DFT results

| Formula | Symmetry | Case | Method | Remark | Result |
|---|---|---|---|---|---|
| amorphous InGaZnO4 (a-InGaZnO4) | - | O atom (bonded to 1 In, 1 Ga and 2 Zn at 1.97 to 2.16 Å), quenched sample no. 2, free of defects | HSE06 on r²SCAN geometries | such values missed their lab check; a learned potential made the glass | ¹⁷O quadrupolar coupling constant C_Q 2.63 MHz |
| hydroxylated monoclinic HfO2(-111) surface (2.3 terminal OH/nm², 2.3 bridging OH/nm²) | - | Cl atom (bonded to Al, and to Hf of the surface) of intact adsorbed AlMe2Cl, at a coverage of 0.76/nm² | HSE06 ΔSCF on r²SCAN+rVV10 geometries | its lab check passed, but had no case like this | Cl 2p3/2 core-electron binding energy (CEBE) from the adsorbate-free substrate's vacuum level on a scale anchored to one measured line 203.74 eV |
| reaction Al(C2H5)(Cp)* → Al(Cp)* + C2H5* on Al-terminated γ-TiAl(110) | - | - | harmonic transition-state theory on r²SCAN+rVV10//rev-vdW-DF2 | the same calculation in rev-vdW-DF2 missed its lab check on barriers; the saddle has no imaginary mode on a rigid slab; the slab's lower magnetic state isn't used | base-10 logarithm of the forward reaction rate constant in s⁻¹ at 200 °C 12.1; base-10 logarithm of the forward reaction rate constant in s⁻¹ at 300 °C 12.2; base-10 logarithm of the forward reaction rate constant in s⁻¹ at 400 °C 12.3; log10 of the site-normalized backward rate constant in s⁻¹ at unit coverages, 300 °C 11.0 |
| gaseous InMe3(C2H4) | - | name: (ethylene)trimethylindium | ωB97M-V//ωB97X-D3(BJ) | not checked against measurements | ionisation energy (vertical) 8.76 eV; IP_ad 7.73 eV; EA (adiabatic) 0.32 eV; anion VDE 1.69 eV |
| the reaction CH3O* → HCHO* + H* on Ni/Si-terminated NiSi(010) (axes b < a < c) | - | - | rev-vdW-DF2 | - | C–H distance in the transition state, breaking bond 1.76 Å; TS imaginary mode frequency with a frozen slab (absolute value) 411 1/cm; q_ads(TS), net Bader charge -0.99 e; ZPE difference between transition state and initial state -0.15 eV |
| 4H-silicon carbide | - | zinc-on-silicon substitution (ZnSi), 4H phase, Si h-site, charge q = 0, 2 unpaired spins, defect density 1e20 cm⁻³ | r²SCAN + T-matrix and Boltzmann transport | this method missed its lab check; leaves out scattering by the defect's spin or reorientation; rough, as its electronic state depends on the k-points | mean phonon-defect scattering rate τ⁻¹ at 2 THz from the mass perturbation VM alone 0.14 ns⁻¹; mean phonon-defect scattering rate τ⁻¹ at 3 THz from the mass perturbation VM alone 0.85 ns⁻¹; mean phonon-defect scattering rate τ⁻¹ at 4 THz from the mass perturbation VM alone 3.6 ns⁻¹; mean phonon-defect scattering rate τ⁻¹ at 6 THz from the mass perturbation VM alone 56 ns⁻¹; mean phonon-defect scattering rate τ⁻¹ at 8 THz from the mass perturbation VM alone 130 ns⁻¹; mean phonon-defect scattering rate τ⁻¹ at 12 THz from the mass perturbation VM alone 53 ns⁻¹ |
| alpha-cristobalite SiO2 (101) surface carrying 4.9 × 10¹⁴ single silanols/cm² | - | band of the symmetric Ga-C stretch of CH3 bonded to Ga (mixed with the motion of the slab's own bonds; 2 modes per cell) at the reacting site after the step O-H* + GaMe3 → O-GaMe2* + CH4, simulation cell of 1.6 nm² | r²SCAN+rVV10 | such values missed their lab check in r2SCAN+rVV10; the product may have lower forms; less sure, as it couples to atoms that were held | intensity-weighted centroid of the harmonic frequencies 552 1/cm; vibrational wavenumber in the harmonic approximation with hydrogen exchanged for deuterium 514 1/cm |
| bulk InF3 | R-3c | etch reaction InF3(s) + HBr(g) → InF2Br(g) + HF(g) | rev-vdW-DF2//r²SCAN+rVV10 | only r2SCAN+rVV10 has a lab check's verdict | total reaction energy per atom removed 2.08 eV |
| (100) silicon with a 2×1 dimer reconstruction and every dimer atom singly H-terminated | - | etch step (*Si)2(*SiH)SiH + HCl(g) → (*Si)2SiHCl + *SiH2 (HCl breaking the Si-Si dimer bond; doped with P; P in place of a subsurface Si, two bonds from the site), in-plane cell area of 1.18 nm² | transition-state theory on r²SCAN+rVV10 | this method missed its lab check on barriers; a state is metallic, and so sensitive to the k-mesh; for very heavy doping, and the dopant's effect is uncertain by about 0.1 eV | log10 reaction rate (s⁻¹ per free site, from gas, 1 Torr, 25 °C) -13.3; log10 reaction rate (s⁻¹ per free site, from gas, 1 Torr, 250 °C) -5.9; log10 reaction rate (s⁻¹ per free site, from gas, 1 Torr, 600 °C) -1.8; common logarithm of the rate coefficient in s⁻¹ for crossing the barrier from the adsorbed state at 25 °C -6.7 |
| the gas-phase dissociation Et2O → CH3CH2OCH2 + CH3 | - | parent molecule: diethyl ether | r²SCAN-D4//ωB97X-D3(BJ) | not checked against measurements | dissociation energy at 0 K 3.33 eV |
| beta-Si3N4 | P63/m | Ti on Si's site, charge -2, spin 1, about Cs symmetry, nucleus: Si with 4 N at 1.72 to 1.74 Å, 4.66 Å from the atom with the most spin | r²SCAN on HSE06 geometries | the isotropic part lacks core polarization | isotropic hyperfine interaction with the ²⁹Si nucleus -16.0 MHz; anisotropic part b of the silicon-29 hyperfine interaction (where A∥ = a + 2b) -0.77 MHz |
| the reaction BI3* → BI2* + I* on Mo(111) | - | - | harmonic transition-state theory on rev-vdW-DF2 | this method missed its lab check on barriers; no saddle was found on the path; a reactant or product has no intact minimum; further bonds break past the saddle | base-10 logarithm of the forward reaction rate constant in s⁻¹ at 200 °C 12.5; base-10 logarithm of the forward reaction rate constant in s⁻¹ at 300 °C 12.6; base-10 logarithm of the forward reaction rate constant in s⁻¹ at 400 °C 12.7; reactive sticking coefficient at 300 °C (log10) 0.0 |